{"compound": "amorphous-phase InGaZnO4", "system": "O atom (neighbours Ga at 1.87 Å (which has 4 O), Ga at 2.02 Å (5 O), In at 2.27 Å (6 O), In at 2.45 Å (6 O)), pristine structure from quench run 4, 1 eV line broadening, absolute energy scale set by the measured peak of ZnO", "method": "LAK with a full core hole on r²SCAN geometries", "remark": "not checked against measurements; a learned potential made the glass", "O K-edge σ_abs at peak 1 of 2 [Mb]": 1.23, "absolute height of the 2nd of 2 peaks in the oxygen K-edge absorption spectrum [Mb]": 0.73}